r2SCAN meta-GGA gives Y2Pt2O7 (Fd-3m) a minimum platinum–oxygen bond distance d_min of 2.02 Å and a minimum yttrium–oxygen bond distance d_min of 2.21 Å.

r2SCAN meta-GGA predicts that NaAgF₄ (I4/mcm, tetragonal) has a minimum silver–fluorine bond distance d_min of 1.93 Å and a minimum sodium–fluorine bond distance d_min of 2.39 Å.

r2SCAN meta-GGA gives TbBi₂O₄Br (P4/mmm, tetragonal) a minimum bismuth–oxygen bond distance d_min of 2.23 Å, a minimum terbium–oxygen bond distance d_min of 2.39 Å and a minimum bismuth–bromine bond distance d_min of 3.49 Å.

r2SCAN+rVV10 predicts that Sb₂Se₃ (antimony triselenide) (Fdd2, orthorhombic) has a minimum antimony–selenium bond distance d_min of 2.66 Å.